Calculated properties

Within PBEsol, Mg₂Pt₄Pd₂B [#139] is found to have a calculated E_gap of 0.0 eV.

Within PBEsol, Pd7Pb [I4/mmm] is found to have a calculated E_gap of 0.0 eV.

Within PBEsol, PtAu₂Cu [#65] is found to have a ρ(300 K) of 3 μΩ-cm.

Within HSE06, VNi5 [P4/mmm] is found to have an electronic density of states near the Fermi level (within about 0.2 eV) of 0.491 states/eV per atom, a spin polarisation near the Fermi level of -29.08 % and a maximum atom-resolved spin moment of 1.063 μB.

MgHfAgZn [#216] was studied in BEEF-vdW, where its electronic density of states near the Fermi level (within about 0.2 eV) equals 0.422 states/eV per atom, its average Fermi velocity equals 6.269 10⁵ m/s, its Hill-averaged shear modulus GH equals 37.68 GPa, its VRH Young's modulus equals 98.80 GPa, its elastic stiffness coefficient c11 equals 113.3 GPa and its elastic stiffness coefficient c12 equals 73.99 GPa.

MoPt₃Cu₂ [#123] was studied in r2SCAN, where its electronic density of states near the Fermi level (within about 0.2 eV) equals 0.559 states/eV per atom, its direction-averaged Drude plasma frequency equals 5.627 eV, its in-plane Drude plasma frequency equals 6.091 eV, its bare c-axis plasma frequency ωp,c equals 4.559 eV, its directionally averaged resistivity–mean free path product equals 8.997 10⁻¹⁶ Ω m² and its resistivity–mean free path product in the basal plane equals 7.546 10⁻¹⁶ Ω m².

Within r2SCAN+D3(BJ)-ATM, dilithium peroxide (LiO) [#136] (at 12 gigapascals) is found to have a lowest zone-center optical phonon frequency (negative if imaginary) of -108.3 cm⁻¹, an average high-frequency dielectric constant of 2.688, a long-wavelength index of refraction (isotropic average) of 1.639 and a birefringence (ne − no) of -0.171.

Co₈N [#225] was studied in LDA, where its electronic density of states near the Fermi level (within about 0.2 eV) equals 1.222 states/eV per atom, its spin polarisation near the Fermi level equals -52.66 % and its maximum atom-resolved spin moment equals 1.825 μB.